First-principles data

wurtzite AlN, Ca_Al–V_Al center, spin-polarized, total moment 1 μB at charge state -1 and 2 μB at charge state -2, not the lowest-energy structure but a metastable one at charge state -2 by DD-r²SCAN (remark: the pair isn't bound at some charges; such barriers missed their lab check, and real ones can be far lower) -> classical e⁻ capture barrier (CCD curve crossing, q_initial = -1) 0.11 eV, Marcus barrier for conduction-band electron capture by the -1 charge state 0.09 eV, Marcus-theory energy barrier to hole capture, initial charge -2 2.15 eV
c-Si, B_Si–C_i center, total magnetization (μB): 0 for q = +1, 1 for q = 0 by HISS (remark: one vibration describes it poorly; such barriers missed their lab check, and real ones can be far lower) -> classical activation energy for hole capture at charge 0, from the CC diagram 0.00 eV